Calculated properties

At the r2SCAN with semicore states level, an In atom (bonded to 5 O at 2.01 to 2.21 Å) in amorphous InGaZnO4 of low density (5.24 g/cm³) (defect-free, quenched sample 2) (remark: such values missed their lab check, which had only other elements; a learned potential made the glass) shows a ¹¹⁵In NQCC (C_Q) of -375 MHz.